Computed values

La2MgIn (space group F-43m)
functional: r2SCAN meta-GGA
ρ: 5.54 g/cc
decomposition energy (negative if stable): 21 meV per atom
cohesive energy of the solid: 3.40 eV atom⁻¹
D(EF): 1.02 per eV per atom

MgGeO2(OH)2 (space group Cm)
functional: HSE06+D3
calculated E_gap: 5.62 eV

LiMg2Fe3O4(BO3)2 (space group Pbam, No. 55)
functional: r2SCAN+U
net magnetic moment μ: 0.00 μB/atom

Gd3In5O12 (space group Ia-3d, No. 230)
functional: r2SCAN meta-GGA
remark: the magnetic order is undecided
maximum local magnetic moment: 6.91 μ_B
magnetization: 0.87 T
energetic preference for ferromagnetism over the lowest-lying alternative ordering: 0.0 meV per magnetic atom

W3MnC4 (space group P-6m2, No. 187)
functional: DFT (PBEsol)
V/N: 9.7 A^3/atom

Mg2Cd3S5 (space group Imm2, No. 44)
functional: r2SCAN meta-GGA
shear modulus of elasticity: 19 GPa
Young modulus: 51 GPa

FeZrO2(O2) (space group Pc)
functional: r2SCAN+U
ρ: 5.30 g/cc
decomposition energy (negative if stable): 378 meV per atom

Sr4CoN3 (space group Cmmm, No. 65)
functional: r2SCAN meta-GGA
ρ: 4.33 g/cc
decomposition energy (negative if stable): 95 meV per atom
cohesive energy of the solid: 3.88 eV atom⁻¹